| crystal | space group | functional | remark | alloy formation enthalpy from the Cmcm parent compounds PdIn3 and PdCd3 [meV per atom] |
|---|---|---|---|---|
| Pd2Cd5In | P3m1 | N12 | doubtful: the cell and its end members may not have kept one structure | -5.432 |